DFT results

We ran r2SCAN+rVV10 on triclinic Ag2 Br8 I1 K1 [P-1, #2] and found that its average volume per atom is 32 A^3/atom.